Computed values

MgGeAs2 (I-42d) by hybrid DFT (HSE06) => theoretical energy gap 1.57 eV
hexagonal LuAuO$_{2}$ (No. 194) by hybrid DFT (HSE06) => theoretical smallest direct gap 3.55 eV
orthorhombic Ta$_{2}$WH$_{2}$ (No. 44) by DFT (r2SCAN) => ρ 16.01 g/cm³, DOS at the Fermi level 0.241 per eV per atom
tetragonal BaIrSn$_{3}$ (No. 107) by phonons alone in r2SCAN, at 300 K => r2SCAN electron mean free path at 300 K 10.6 nm